DFT results

NaCl-type caesium hydride | DFT (PBEsol) | B_0: 10 GPa; vs lab value: bulk modulus 8 GPa (NaCl structure)
TaFe2B4 (space group #71) | BEEF-vdW | electronic density of states near the Fermi level (within about 0.2 eV): 0.535 states/eV per atom | spin polarisation of the electronic states near the Fermi level: -55.18 % | maximum local spin moment: 0.995 μB